DFT-r2SCAN gives barium ruthenate (BaRuO$_{3}$) (P6$_{3}$mc) a formation enthalpy of -2.03 eV/atom.
DFT-r2SCAN predicts that Mg4Pt5Cu (P4/mmm) has a formation enthalpy of -0.76 eV/atom.
r2SCAN+rVV10 gives an ultrathin sheet of VSnS$_{4}$ (vanadium tin sulfide) (Pmn2$_{1}$) (1 layer thick) a formation enthalpy of -0.70 eV/atom.
r2SCAN+SOC gives intermetallic Sc$_{2}$AuGa$_{3}$ (P3m1) (remark: doubtful: it includes the strain energy of another functional's geometry) a formation enthalpy of -0.76 eV/atom.
DFT (LDA) gives barium iron niobate (Ba$_{2}$FeNbO$_{6}$) (Fm$\bar{3}$m) (remark: not the ground state; doubtful: it includes the strain energy of another functional's geometry) a formation enthalpy of -3.00 eV/atom.
DFT-r2SCAN gives intermetallic PdNiSn$_{4}$ (P2$_{1}$/c) a formation enthalpy of -0.12 eV/atom.
DFT-HSE06 predicts that MgCd$_{3}$Te$_{2}$Se$_{2}$ (Cmm2) has a formation enthalpy of -0.79 eV/atom.
r2SCAN+D3(BJ)-ATM gives intermetallic MgY$_{2}$ (Cmcm) a formation enthalpy of -0.09 eV/atom.
DFT-PBEsol gives HoRh$_{2}$B$_{2}$C (I4/mmm) (remark: not the ground state) a formation enthalpy of -0.57 eV/atom.
optPBE-vdW gives AgMnSe$_{2}$ (silver manganese selenide) (R3m) (remark: not the ground state; doubtful: it includes the strain energy of another functional's geometry) a formation enthalpy of -0.25 eV/atom.
DFT-PBEsol gives AgHg2AlSe4 (I-42m) a formation enthalpy of -0.39 eV/atom.
DFT-PBEsol gives Al9NiPt5 (R3) a formation enthalpy of -0.92 eV/atom.